Calculated properties

ScAuGe (P4/nmm) | WC (remark: doubtful: it includes the strain energy of another functional's geometry) | energy relative to the ordered F-43m structure 353.5 meV atom⁻¹
BaSrScTaO6 (P4/nmm) | PW91 (remark: doubtful: it includes the strain energy of another functional's geometry) | energy relative to the ordered F-43m structure -4.053 meV atom⁻¹
LaPbAlTiO6 (P4/nmm) | AM05 (remark: doubtful: it includes the strain energy of another functional's geometry) | energy relative to the ordered F-43m structure 5.601 meV atom⁻¹
LuPtBi (P-43m) | r²SCAN (remark: doubtful: it includes the strain energy of another functional's geometry) | energy relative to the ordered F-43m structure 261.8 meV atom⁻¹
MnPtAgPb (P-43m) | SCAN (remark: doubtful: it includes the strain energy of another functional's geometry) | energy relative to the ordered F-43m structure 20.97 meV atom⁻¹
LiAuSb (P-43m) | LDA (remark: doubtful: it includes the strain energy of another functional's geometry) | energy relative to the ordered F-43m structure 97.34 meV atom⁻¹
PtPdSi (P-43m) | RPBE (remark: doubtful: it includes the strain energy of another functional's geometry) | energy relative to the ordered F-43m structure 9.010 meV atom⁻¹